Computed values

Si(001)-(2×1), bare except at the reaction site, reaction C(CH3)3* → H* + CH2C(CH3)2(g) (β-hydride elimination; the group's β H atom goes to a surface Si atom that is two bonds from its site) at the two atoms of one dimer (Si-C(CH3)3 and Si-H), 2.36 nm² slab cell by HSE06-D3(BJ)//r2SCAN+rVV10 (remark: not checked against measurements; a state with two lone dangling bonds may have a lower, spin-polarized form) → ΔE_rxn (separated products) 1.91 eV, ΔE_r to the adsorbed product state, prior to desorption 0.90 eV, E_des of the gaseous product 1.01 eV
reaction Mo(cyclo[CCHCHCHCHCH])* → Mo* + cyclo[CCHCHCHCHCH]* on Mo/N-terminated β-Mo2N(001) by RPBE//rev-vdW-DF2 → intrinsic activation energy of the surface step, from the adsorbed reactant 1.37 eV
Au substituting for Zr in amorphous Ni₅₀Zr₅₀, site average by r2SCAN (remark: not checked against measurements; a learned potential made the glass; only 1 site gave a value; sites were chosen for an easy hop of the host's atom) → energy gained on bringing a Zr vacancy from far away to a neighbouring site -0.20 eV, E_m (hop into adjacent Zr vacancy) 0.41 eV
bare TiN(100), C atom (bonded to 3 H and N; one of 2 alike) of intact adsorbed 1,3-dimethylimidazol-2-ylidene, coverage 0.86 per nm² by RPBE ΔSCF on r2SCAN+rVV10 geometries (remark: its lab check passed, but had no case like this; the hole is probably overscreened in this small cell) → E_B(C 1s) (E_F = 0, calibrated to one experimental line) 287.49 eV
c-[CH₂CH₂CH₂CHCH] adsorbed on NbSi₂(101̄2) with Si termination by detailed balance with unit sticking on r2SCAN+rVV10//rev-vdW-DF2 (remark: the same calculation in rev-vdW-DF2 missed its lab check on binding energies) → log10 of the desorption rate constant in s⁻¹ at 200 °C 4.9, log10 of the desorption rate constant in s⁻¹ at 300 °C 7.1, log10 of the desorption rate constant in s⁻¹ at 400 °C 8.6
reaction TiCpCl2* → TiCpCl* + Cl* on Si-terminated C49-TiSi2(021) (axes a < c < b) by harmonic transition-state theory on optB88-vdW//rev-vdW-DF2 (remark: the same calculation in rev-vdW-DF2 missed its lab check on barriers; the surface itself rearranges; a much lower path may exist) → log10 k_f(200 °C) in s⁻¹ 1.4, log10 k_f(300 °C) in s⁻¹ 3.5, log10 k_f(400 °C) in s⁻¹ 5.0, log10 of the site-normalized backward rate constant in s⁻¹ at unit coverages, 300 °C 3.4
isolated Cu adatom on Co(0001) with 0.25 ML of Cu substituted into the surface layer by RPBE (remark: the added element's arrangement is assumed) → nearest-neighbor Co distance at the lowest-energy site 2.44 angstrom, z_ad − z_top(clean) at the lowest-energy site 1.75 angstrom, Bader charge in the most favourable adsorption site -0.01 e, adatom local spin magnetic moment, magnitude, by Hirshfeld analysis at the energetically most favourable site 0.09 μ_B
4H-SiC, C_Si–Mg_Si, 4H polytype, charge 0, C1 but nearly Cs symmetry, local vibrational mode: the highest of 4, mainly a stretch of C-C by HSE06 at r2SCAN's lattice (remark: the ground state's spin is unsure) → harmonic frequency ω 1272 cm⁻¹
MoSi₂ [#139], unsupported (101) film with a thickness of 2.96 nm, made, slab of 30 atomic layers cleaved to leave Si 0.99 Å above the underlying Mo plane on each face by RPBE on rescaled r2SCAN geometries → N(E_F) 0.243 states/(eV atom)
pair of neutral Na and Nb atoms in vacuum, lowest-energy state found, with respect to the isolated atoms by scalar-relativistic r2SCAN (remark: not checked against measurements) → interaction energy at a separation of 1.8 Å 3.884 eV, interaction energy at a separation of 2 Å 1.775 eV, interaction energy at a separation of 2.2 Å 0.613 eV, interaction energy at a separation of 2.4 Å 0.009 eV, interaction energy at a separation of 2.6 Å -0.366 eV
amorphous SiBCN with 8% H (modelled as Si28B24N54C8H10), one CO molecule, at one cell's lowest site, centred 2.75 Å from the nearest atom of the undisturbed glass, closest contact C to Si 2.05 Å by r2SCAN on r2SCAN+rVV10 geometries (remark: not checked against measurements; the glass is a bond-switching model; bonds of the glass change; for the intact gas, which may also react with the glass; counted from a lower form of the glass) → E_sol (vs. free gas, < 0 if bound) -0.37 eV
single Au atom on freestanding 1H-MoS₂ monolayer with an S divacancy formed by removing the top and bottom S atoms of one column by r2SCAN+rVV10 (remark: this method missed its lab check) → E_sheet + E_free atom − E_sheet+atom at the most stable site 3.13 eV, energy at the penetration transition state, referenced to the free atom 0.22 eV, E_f at the lowest-energy site (μ_Au = bulk Au) 0.69 eV, energy relative to bulk Au at the transition state for passing through 4.04 eV, energy at the most stable site relative to an adatom on the pristine sheet -2.09 eV, energy of the penetration transition state referenced to the adatom on the pristine sheet 1.26 eV